Calculated properties

Formula & Case & Functional & Remark & ΔEB(O 1s) with respect to the pristine-film O average [eV] \\
\hline
amorphous In-Ga-Zn oxide (In:Ga:Zn = 10:1:1) & O atom (neighbours Zn at 2.02 Å (which has 4 O), In at 2.15 Å (5 O), In at 2.17 Å (5 O), In at 2.22 Å (6 O); H at 2.26 Å; 2.26 Å from the defect) at interstitial H (charge -1; as H on metal; nearest metals In at 1.7 Å, In at 2.2 Å, Zn at 2.3 Å, Zn at 3.4 Å and In at 3.5 Å) & LAK ΔSCF on r2SCAN geometries & not checked against measurements; a learned potential made the glass; usually not the lowest form at this charge; includes a lasting rearrangement of the glass; without the cell's charged background, about 0.2 eV higher per unit of positive charge & 0.45 \\